HSE06-D3(BJ)//r2SCAN+rVV10 gives the etch step (*O)2SiF2 + F(g) → (*O)SiF3 + *O• (F• breaking the Si-O back bond, from the Si side; once the site has reacted with 1 HF) on α-cristobalite SiO2(101) with 4.9 F per nm² (1.63 nm² cell) (remark: this method missed its lab check on barriers; a barrierless path may exist; a structure isn't fully relaxed; semilocal DFT tends to lower or remove radicals' barriers) a saddle-point energy relative to the separated reactants of 0.01 eV.
rev-vdW-DF2 on r2SCAN+rVV10 geometries gives the reaction Nb-O + H2 → Nb-H + H-O of one molecule with one Nb-O bond in amorphous Nb2O5 (at one 1.88 Å bond picked for a low transition state and for a low product, with the attacked Nb bonded to 5 O, and the leaving O to 2 Nb at an angle of 99° to the bond) (remark: barely checked against measurements; a learned potential made the glass; probably about 0.2 eV too low, to judge by coupled cluster on molecules; the search is unsure in glasses with a metal; reducing the cations instead may be far more favourable; the attacked bond doesn't fully break) a barrier height ΔE‡ relative to the infinitely separated molecule and glass of 1.06 eV and an activation barrier ΔE‡ referenced to the molecule's most stable precursor state at the bond of 0.48 eV.
r2SCAN on r2SCAN+rVV10 geometries gives the reaction Si-C + CH3OH → Si-OCH3 + H-C of one molecule with one Si-C bond in organosilicate glass (SiCOH) with 25% of its bridges as Si-CH2-Si (Si32C16O48H32 model) (mean from a sample of 3 typical bonds) (remark: barely checked against measurements; the glass is a bond-switching model; probably about 0.2 eV too low, to judge by coupled cluster on molecules) a barrier height ΔE‡ relative to the infinitely separated molecule and glass of 2.16 eV and an activation barrier ΔE‡ referenced to the molecule's most stable precursor state at the bond of 2.31 eV.
r2SCAN on r2SCAN+rVV10 geometries gives the reaction Si-O + NH3 → Si-NH2 + H-O of one molecule with one Si-O bond in glassy CaMgSi2O6 (minimum encountered when sampling such bonds) (remark: barely checked against measurements; a learned potential made the glass; probably about 0.2 eV too low, to judge by coupled cluster on molecules; the search is unsure in glasses with a metal) a barrier height ΔE‡ relative to the infinitely separated molecule and glass of 1.36 eV.
HSE06-D3(BJ)//r2SCAN+rVV10 gives the etch step (*Si)2SiI2 + I(g) → (*Si)SiI3 + *Si• (I• breaking the Si-Si back bond; once the site has reacted with 1 HI) on Si(100)-(2×1), with one H on each dimer atom (1.18 nm² cell) (remark: this method missed its lab check on barriers; a barrierless path may exist; a structure isn't fully relaxed; its electronic state is in doubt; semilocal DFT tends to lower or remove radicals' barriers; without the halogen atom's spin-orbit coupling) a saddle-point energy relative to the separated reactants of -0.32 eV.
rev-vdW-DF2 on r2SCAN+rVV10 geometries gives the reaction Sn-O + NH3 → Sn-NH2 + H-O of one molecule with one Sn-O bond in glassy ZnSnO3 (mean from a sample of 3 typical bonds) (remark: barely checked against measurements; a learned potential made the glass; probably about 0.2 eV too low, to judge by coupled cluster on molecules; the search is unsure in glasses with a metal; at some sites the attacked bond doesn't fully break; a higher saddle may lie on the way; at some sites the energy may include a settling of the glass; at some sites it includes a lasting rearrangement of the glass) a barrier height ΔE‡ relative to the infinitely separated molecule and glass of 2.56 eV.
rev-vdW-DF2 on r2SCAN+rVV10 geometries predicts that the reaction Si-O + HBr → Si-Br + H-O of one molecule with one Si-O bond in amorphous Si28B6P4O75 (BPSG, 3 B : 2 P : 14 Si) (one representative site, d(Si–O) = 1.62 Å, ∠Si–O–Si = 142°, attacked Si bound to 4 O, leaving O to 2 Si) (remark: barely checked against measurements; the glass is a bond-switching model; probably about 0.2 eV too low, to judge by coupled cluster on molecules; the attacked bond doesn't fully break) has a barrier height ΔE‡ relative to the infinitely separated molecule and glass of 1.67 eV and an activation barrier ΔE‡ referenced to the molecule's most stable precursor state at the bond of 2.12 eV.
PBE0-D3(BJ) on r2SCAN+rVV10 geometries predicts that the reaction Al-O + CH3OH → Al-OCH3 + H-O of one molecule with one Al-O bond in glassy LaAlO3 (one typical site, d(Al–O) = 1.75 Å, ∠Al–O–X = 85°, 121° and 126° to this bond, attacked Al coordination 4 O, leaving O coordination 2 Al + 2 La) (remark: barely checked against measurements; a learned potential made the glass; other bonds change too; probably about 0.2 eV too low, to judge by coupled cluster on molecules; the search is unsure in glasses with a metal; the attacked bond doesn't fully break; a higher saddle may lie on the way) has a barrier height ΔE‡ relative to the infinitely separated molecule and glass of 2.85 eV.